First-principles data

r²SCAN predicts that sodium at the iron position (NaFe) in ε-FeSi (1 out of 16) (remark: doubtful: the moment doesn't fit the electron count, so bands are partly filled on this k-mesh) has a total spin magnetic moment of the cell of 13.64 μ_B and a largest on-site spin moment of 1.891 μ_B.
HSE gives a neutral missing sulfur atom (VS) (site 3 of 4) in W2S2SeTe in P3m1, No. 156 (36-atom supercell) a total spin magnetic moment of the cell of 0.000 μ_B and a largest on-site spin moment of 0.000 μ_B.
GGA-PBEsol predicts that antimony at the selenium position (SbSe) (site 5 of 6) in ZnHg2Cd3Se6 in Pm, No. 6 (1 out of 12) (remark: doubtful: the moment doesn't fit the electron count, so bands are partly filled on this k-mesh) has a total spin magnetic moment of the cell of 0.627 μ_B and a largest on-site spin moment of 0.146 μ_B.
GGA-PBEsol gives C substituting for B in Li2B2S5 in Cmcm (1 in 8) a total spin magnetic moment of the cell of 1 μ_B and a largest on-site spin moment of 0.306 μ_B.
LDA predicts that Sc substituting for Li in Li2O in Fm-3m (1 in 32) (remark: doubtful: the moment doesn't fit the electron count, so bands are partly filled on this k-mesh) has a total spin magnetic moment of the cell of 1.408 μ_B and a largest on-site spin moment of 0.292 μ_B.
PBEsol+D3(BJ) predicts that a neutral Al vacancy (site 2 of 3) in GaAlAs2 in P3m1 (48-atom cell) (remark: doubtful) has a total spin magnetic moment of the cell of 0.987 μ_B.
r²SCAN predicts that a neutral Br vacancy in Rb2SeF4Br2 in I4/mmm (36-atom cell) has a total spin magnetic moment of the cell of 1 μ_B and a largest on-site spin moment of 0.274 μ_B.
HSE predicts that antimony at the nickel position (SbNi) in cubic NiO (1 out of 16) (remark: not the ground state) has a total spin magnetic moment of the cell of 29 μ_B and a largest on-site spin moment of 1.690 μ_B.